DFT results

At the HSE06 level, HfNbMoN3 (P312, #149) shows a DOS within ~0.4 eV of EF of 0.140 states/eV per atom.
At the PBEsol level, CrIrAu2 (P4/mmm, #123) shows a DOS within ~0.4 eV of EF of 0.899 states/eV per atom, a spin polarization around the Fermi energy of 74.96 %, a highest zone-center phonon frequency of the computed cell of 221.5 cm^-1, a maximum atom-resolved spin moment of 3.112 Bohr magnetons and an enthalpy of mixing ΔH_mix from the Pm-3m end members CrIr3 and CrAu3 of 231.0 meV/atom.